{"formula": "Nb5Ir4Zn", "sg": "P4/mmm", "xc": "DFT (r2SCAN)", "states at the Fermi level per eV per atom of its element (Nb 4d)": 1.00, "states at the Fermi level per eV per atom of its element (Ir 5d)": 0.43, "states at the Fermi level per eV per atom of its element (Zn 3d)": 0.021}
{"formula": "AlPd3La2Si4", "sg": "P-4m2", "xc": "DFT (r2SCAN)", "states at the Fermi level [per eV per atom]": 0.35}
{"formula": "Y6Co2Ru", "sg": "Immm", "xc": "DFT (r2SCAN)", "magnetisation [T]": 0.031, "spin polarisation at Fermi level [%]": -4}
{"formula": "IrRu2Nb", "sg": "P4/mmm", "xc": "DFT (r2SCAN)", "resistivity times mean free path along worst axis [×10⁻¹⁶ Ω m²]": 5.91}